ωB97X-D3(BJ) gives the gas-phase oxidative addition Ir(C2H4)(acac) + SiH2Cl2 → Ir(SiH2Cl)(C2H4)(acac)Cl (acac: acetylacetonate) a Hirshfeld charge on the Ir in the product of 0.22 e.